First-principles data

transition-state theory on optB88-vdW//r2SCAN+rVV10 gives the reaction [C4H7O]* + MoF6 → F* + [C4H7O]MoF5* at a full inhibitor layer of butanal (bound by butanal → C4H7O* + ½ H2; 5.6 per nm²) on clean TiN(100) (surface cell area 1.78 nm², p = 10 Pa) (remark: not checked against measurements; from a constrained structure, not a true saddle; the adsorbed precursor is ionized, so this holds only at about one per cell; the top may be a constrained point on the way into the layer; with estimated vibrations) a log10 of the rate constant of the reaction from the adsorbed state in s⁻¹ (400 °C) of 2.5.
RPBE//rev-vdW-DF2 gives the (110) surface plane of dinickel silicide (Ni2Si) (space group Pnma, #62) (outer planes as cut: Ni/Ni/Ni/Si at depths of 0.0/0.2/0.6/0.8 Å, axes: 5.0 × 3.7 × 7.0 Å) (remark: not checked against measurements) a work function of 4.44 eV. In experiments on Ni2Si (Pnma), the work function is 4.9 eV.
HISS gives F on O's site in amorphous In-Zn oxide (In:Zn = 1:2) (at an O site originally bonded to Zn at 1.92 Å, Zn at 1.99 Å, Zn at 2.08 Å, In at 2.10 Å, Fermi level at the conduction band minimum, against ½F2 and ½O2) (remark: a learned potential made the glass; not checked against measurements; one site in one model) a formation energy (charge -1) of 0.79 eV.
r2SCAN + Landauer transport gives the asymmetric 40.5° grain boundary (5 -14 3)/(-5 -13 6) (Σ23) in L12 Al3Sc (remark: this method missed its lab check on pure metals' clean boundaries) a specific resistance of 1.70 fΩ m², a mean electron reflection probability (incident from the (5 -14 3) grain) of 49.6 %, a mean electron reflection probability (incident from the (-5 -13 6) grain) of 49.2 % and a Landauer conductance per area of 0.2905 ×10¹⁵ S/m².
binary-encounter-Bethe (BEB) theory on Hartree-Fock orbitals with an ωB97M-V threshold gives gaseous SrS (name: strontium monosulfide) (remark: not checked against measurements) an electron-impact ionization rate coefficient (Maxwellian electrons, kT = 2 eV) of 5.5e-15 m³/s, an electron-impact ionization rate coefficient (Maxwellian electrons, kT = 3 eV) of 2.1e-14 m³/s, an electron-impact ionization rate coefficient (Maxwellian electrons, kT = 5 eV) of 7e-14 m³/s and an electron-impact ionization rate coefficient (Maxwellian electrons, kT = 10 eV) of 1.9e-13 m³/s.
transition-state theory on optB88-vdW//r2SCAN+rVV10 (no better than guessing on published processes) predicts that the initial uptake of pentakis(dimethylamido)tantalum after the inhibitor butanethiol (100 Pa; a layer with a one-molecule gap in each cell wherever it stays) on clean Cu(111) vs. methylated amorphous SiO2 as a proxy for SiOCH, with Si-CH3 and OH densities of 2.8 and 1.4 nm⁻² (10 Pa precursor partial pressure) (remark: r2SCAN+rVV10 missed its lab check on sticking probabilities; first steps on ideal surfaces, not a film's selectivity; one patch of a glass that a learned potential made; the limits are for a further step that takes 1 s or no time; the slab may have a lower form; this approach missed its lab check on selectivity; uptake on Cu(111) is rough) has a lower limit of log10 of the uptake rate on Cu(111) over that on SiOCH (150 °C) of -32.5, a lower limit of log10 of the uptake rate on Cu(111) over that on SiOCH (250 °C) of -27.4, a upper limit of log10 of the uptake rate on Cu(111) over that on SiOCH (150 °C) of -24.1 and a upper limit of log10 of the uptake rate on Cu(111) over that on SiOCH (250 °C) of -20.6.
r2SCAN predicts that an iron interstitial in beta-silicon nitride (μ_tot(q = 0) = 2 μB, μ_tot(q = -1) = 3 μB, q = -1 in a metastable atomic configuration) (remark: such values missed their lab check) has a relaxation energy (charge 0, from the geometry of charge -1) of 1.94 eV, a Huang Rhys factor (charge 0, from the geometry of charge -1) of 51, an effective phonon energy (charge 0, along the 0/-1 configuration coordinate) of 35 meV, an effective phonon energy (charge -1, along the 0/-1 configuration coordinate) of 37 meV and an emission width at 0 K (hole capture at charge -1) of 0.55 eV.
HSE06 gives a complex of boron incorporated on the silicon sublattice and a hydrogen interstitial in α-quartz silica (overall spin moment 1 μB when the defect charge is -1, 0 μB when it is -2) (remark: one charge is never the lowest (negative U); it has rearranged away from the named sites; the pair isn't bound at some charges) a mass-weighted displacement ΔQ between the charge states (-1/-2) of 4.27 amu^½ Å and a largest displacement of an atom between the charge states (-1/-2) of 0.63 Å.
PBE0-D3(BJ)//ωB97X-D3(BJ) predicts that gaseous CH3CF3 (name: 1,1,1-trifluoroethane) has a vertical ionization energy of 13.47 eV and an adiabatic ionization energy of 12.13 eV.
scalar-relativistic r2SCAN gives an isolated pair of neutral F and Ni atoms (lowest electronic state found, classical scattering by the repulsive part of the potential, by centre-of-mass energy) (remark: not checked against measurements) a momentum-transfer cross section (at 100 eV) of 2.24 Å², a momentum-transfer cross section (at 300 eV) of 1.29 Å², a momentum-transfer cross section (at 1000 eV) of 0.632 Å² and a momentum-transfer cross section (at 3000 eV) of 0.290 Å².
rev-vdW-DF2//r2SCAN+rVV10 gives atomic Cl on free-standing single-layer MoS2 (adsorbate density 0.72 nm^-2) (remark: not checked against measurements) an adsorption energy (negative if bound) of -0.98 eV and an adsorption energy (against half a free Cl2 molecule) of 0.44 eV.
HSE06 ΔSCF on r2SCAN+rVV10 geometries gives a C atom (bonded to 3 H and Si; one of 3 alike) of intact adsorbed SiMe3Cl on bare AlN(10-10) (coverage 1.08 per nm²) (remark: its lab check passed, but had no case like this; at best metastable, as a reacted form is lower) a core-level C 1s binding energy (from the vacuum level of the adsorbate-free surface, calibrated to one measured line) of 289.74 eV.
HSE06+D3(BJ)//r2SCAN+rVV10 predicts that a 4-atom Cu cluster on monolayer WS2 (lowest form found, unreacted with the surface) (remark: the same calculation in r2SCAN+rVV10 missed its lab check) has a binding energy per atom against isolated adatoms (positive if bound) of 0.89 eV, a binding energy per atom against free atoms (positive if bound) of 1.98 eV and an energy to split into adsorbed clusters of 2 and 2 atoms of 1.56 eV.
r2SCAN with HSE06 band edges + a polaron self-interaction correction gives Ti on Ga's site in wurtzite GaN (space group P63mc) (in the growth that favours it most, with chemical potentials relative to the elements of -2.6 eV for Ti and 0 eV for Ga) (remark: not checked against measurements) a formation energy with Fermi level at valence band top (charge 0) of 1.74 eV.
r2SCAN predicts that a Ga atom (bonded to 4 O; 3.70 Å from the defect) at interstitial H (charge -1; as H on metal; nearest metals Ga at 1.9 Å, In at 2.0 Å, Zn at 2.5 Å, In at 3.0 Å and In at 3.1 Å) in a-InGaZnO (In:Ga:Zn = 2:1:1) (remark: not checked against measurements; a learned potential made the glass; usually not the lowest form at this charge; without the cell's charged background, about 0.2 eV higher per unit of positive charge; with the core hole its sign may differ) has an initial-state Ga 1s binding-energy shift (relative to its element's mean in the defect-free film) of -0.17 eV and an initial-state Ga 1s binding-energy shift (relative to the same atom without the defect) of -0.30 eV.
ωB97M-V//ωB97X-D3(BJ) gives gaseous AgF2 (name: silver difluoride) a vertical ionization energy of 12.48 eV.